DFT results

Task: estimate the r²SCAN-D4//ωB97X-D3(BJ) result for the gas-phase ion-pair formation e⁻ + HfMeCl3 → HfCl3⁺ + CH3⁻ + e⁻ (remark: not checked against measurements).
Answer: thermochemical threshold at 0 K 11.10 eV

Task: estimate the RPBE//rev-vdW-DF2 result for the reaction Al(CH2CHCH2)(C2H5)* → Al(CH2CHCH2)* + C2H5* on Al/Co-terminated CoAl(110) (remark: this method puts whole depositions too far uphill).
Answer: reaction energy at infinite separation of the adsorbed species 0.51 eV

Q: What does r²SCAN give for Li migration by the vacancy mechanism in NiAl (Pm-3m) (on Al's site, paired with a vacancy of Al) (remark: this method missed its lab check; an upper bound)?
A: The activation energy for diffusion with a frozen-in vacancy concentration is 2.16 eV.

Q: What does HSE06 ΔSCF on r²SCAN geometries give for interstitial H next to interstitial H in CaF2 (Fm-3m) (charge 0, atom: Ca with 8 F at 2.34 to 2.38 Å and 1 H at 2.55 Å, 2.5 Å from the defect) (remark: such values missed their lab check, which had only other elements)?
A: The Ca 2p core-level shift (CLS) referenced to the ideal bulk crystal is 0.11 eV.

Q: What does DLPNO-CCSD(T)/CBS//B3LYP-D4 plus ωB97M-V/SMD solvation with no outer waters and a literature proton hydration energy give for the aqueous equilibrium [Ag(OH)(H2O)] ⇌ [Ag(OH)2]⁻ + H⁺ (remark: the same calculation in ωB97M-V/SMD missed its lab check; the method's mean absolute error on like measurements is 4.4 log units)?
A: The pKa (25 °C) is 13.4.

Q: What does r²SCAN give for monoclinic (P21/c) Hf0.25Zr0.75O2 with Ce on 3.12% of the cation sites (stress-free, one quasi-random Zr24Hf7CeO64 cell) (remark: not checked against measurements)?
A: The mean high-frequency relative permittivity is 4.85.

Task: estimate the HSE result for an O vacancy near the interface of amorphous HfO2 on amorphous SiO2 (5.5 Å into the amorphous HfO2 from interface 1, at a site bonded to 3 Hf) (remark: one site in one model; shallow levels aren't counted; a lower structure may be missing).
Answer: energetically favored charge state with the Fermi level at the top of the valence band of amorphous HfO2 2 e and q(E_F = E_CBM), a-HfO2 0.00 e

Q: What does rev-vdW-DF2//r²SCAN+rVV10 give for EtSH adsorbed on hydroxylated wurtzite ZnO(0001), with 5.6 bridging OH per nm² (coverage 0.92 per nm², reacted: split into C2H5S (on Zn) and H (on O), 1 S-H bond opened) (remark: not checked against measurements; the slab has an unscreened polarization field; other products may be lower)?
A: The reactive adsorption energy from the gas (negative if exothermic) is -1.76 eV.